DFT results

At the HSE06+D3 level, β-PbO (Pbcm) shows a harmonic mean of the directional hole effective masses of 4.323 mₑ. According to LAK, ordered KI0.25Cl0.75 (Pm-3m) has a harmonic mean of the directional hole effective masses of 1.327 mₑ and a ΔE_mix vs. Fm-3m KCl and Fm-3m KI of 58.91 meV atom⁻¹. According to MS1, BaSrAg2Sb2Se6 (Pm) (remark: doubtful) has a harmonic mean of the directional hole effective masses of 0.934 mₑ. According to DFT-PBEsol, LaLu5Nb2O14 (C2/m) has a harmonic mean of the directional hole effective masses of 2.259 mₑ. At the PBEsol+D3 level, Na3Cu3P2Se4S4 (P1) (remark: doubtful) shows a harmonic mean of the directional hole effective masses of 1.105 mₑ. According to LDA (VWN), NaLiScSbS4 (P2/m) has a harmonic mean of the directional hole effective masses of 0.294 mₑ. According to DFT-PBEsol, MgCd2ZnTe3S (Cm) has a harmonic mean of the directional hole effective masses of 0.236 mₑ and a ΔE_mix vs. P-42m MgCd2ZnTe4 and P-42m MgCd2ZnS4 of 29.00 meV atom⁻¹. At the DFT-r2SCAN level, ScAl5N6 (P31m) (remark: doubtful) shows a harmonic mean of the directional hole effective masses of 1.216 mₑ. At the DFT-PBEsol level, SiO2 (Fd-3m) (remark: doubtful) shows a harmonic mean of the directional hole effective masses of 1.543 mₑ. At the DFT-r2SCAN level, Cs2PbSn2Te4 (C2/m) shows a harmonic mean of the directional hole effective masses of 0.510 mₑ. According to rev-vdW-DF2, a sheet of MoReS4 (Pm) (2 layers) (remark: doubtful: the gap is so narrow that the bands may be inverted) has a harmonic mean of the directional hole effective masses of 0.834 mₑ. According to r2SCAN+D4, Cs2Cd2OSe2 (C2/m) has a harmonic mean of the directional hole effective masses of 0.739 mₑ. According to rev-vdW-DF2, Cu2TeCl6 (R-3) (remark: doubtful) has a harmonic mean of the directional hole effective masses of 3.626 mₑ. According to DFT-PBEsol, a 2D sheet of In2Si2Te5S has a harmonic mean of the directional hole effective masses of 0.206 mₑ. At the DFT-r2SCAN level, RaCoO6At (P312) shows a harmonic mean of the directional hole effective masses of 3.965 mₑ. At the r2SCAN-L level, ZrPd2O6 (P-31m) shows a harmonic mean of the directional hole effective masses of 1.471 mₑ. According to DFT-r2SCAN, Hf2Ti2Ni4Si3Ge (Cm) has a harmonic mean of the directional hole effective masses of 0.780 mₑ and a ΔE_mix vs. R3m HfTiNi2Si2 and R3m HfTiNi2Ge2 of 3.205 meV atom⁻¹. According to DFT-r2SCAN, K2Sr2Ge2O7 (P-3) (remark: doubtful) has a harmonic mean of the directional hole effective masses of 4.120 mₑ. At the DFT-r2SCAN level, MgZrIrAl (F-43m) shows a harmonic mean of the directional hole effective masses of 0.602 mₑ. According to WC, CsIBr2 (R-3m) has a harmonic mean of the directional hole effective masses of 1.585 mₑ. According to DFT-PBEsol, Al3In2GaP4As2 (Cm) has a harmonic mean of the directional hole effective masses of 0.223 mₑ and a ΔE_mix vs. Cm In5GaP4As2 and Cm Al5GaP4As2 of 9.334 meV atom⁻¹. At the DFT-HSE06 level, PbGeSn2Se3Te (Amm2) shows a harmonic mean of the directional hole effective masses of 0.195 mₑ. At the GAM level, NaAg3ZrS4 (P-43m) shows a harmonic mean of the directional hole effective masses of 0.928 mₑ, a GH of 10.64 GPa, an isotropic Young's modulus in the Voigt–Reuss–Hill (VRH) scheme of 27.72 GPa, a single-crystal elastic constant C11 of 45.58 GPa, a single-crystal elastic constant C12 of 12.44 GPa and a single-crystal elastic constant C44 of 7.84 GPa. At the rVV10 level, a 2D sheet of AgHS (Aem2) (1 layer) shows a harmonic mean of the directional hole effective masses of 0.463 mₑ.